compound	space group	case	functional	remark	magnetic moment [μB per atom]	measured
manganese(II) telluride	Cmc21	-	AM05+U	-	0.00	-
CrMnB2	Amm2	-	DFT-HSE06	-	0.82	-
TaRuBa2O6	Fm-3m	-	r²SCAN+rVV10	-	0.10	-
CrCu8	I4/mmm	-	DFT-HSE06	-	0.50	-
Pt8Co	I4/mmm	+1.5% biaxial strain parallel to (001), zero out-of-plane strain	DFT-r2SCAN	-	0.47	-
AlMn2V	Fm-3m	-	DFT-PBEsol	doubtful	0.49	saturation moment per atom 0.455 μB (L2_1)
GaFe3Si2	P6/mmm	-0.8% biaxial strain parallel to (0001)	AM05	-	0.00	-
pyrochlore Lu2V2O7	Fd-3m	-	AM05	-	0.18	saturation moment per atom 0.169 μB (pyrochlore, 4.2 K)
Ni9SnMn2	P-3m1	-	DFT-HSE06	-	1.12	-
SnCo4Y	Cmmm	-	DFT-PBEsol	-	0.74	-
NiFe4Cr	F-43m	-	DFT-PBEsol	doubtful	0.94	-
InCrO2	R-3m	-	DFT-HSE06	-	0.75	-
SnGdS	P4/nmm	-	DFT (LDA)	-	2.34	-
θ-MnN	I4/mmm	+0.8% biaxial strain in the (001) plane	SCAN	-	0.00	-
MnCs2F2Cl4	I4/mmm	-	DD-r²SCANH	-	0.33	-
IrFe5	C2/m	-	PBEsol+SOC	-	2.12	-
WMoSc2Mg2O8	C2/m	-0.75% uniaxial strain parallel to [010]	r²SCAN+D3(BJ)-ATM	not the ground state	0.00	-
AuMnO2	C2/m	-	MS-PBEl	not the ground state	1.00	-
Cu4Co	C2/m	-	MS-B86bl	-	0.35	-
PtNi5	P-6m2	-1.5% biaxial strain in the (0001) plane	HSEsol	-	0.78	-
Fe3PbSi2	P-6m2	-	PBEsol+SOC	-	0.76	-
IrCoTa10	C2/m	-	DFT (LDA)	-	0.04	-
PrHI2	P63/mmc	-	SCAN+rVV10	-	0.50	-
CoAl4As4Se	R3m	-	DFT-HSE06	-	0.30	-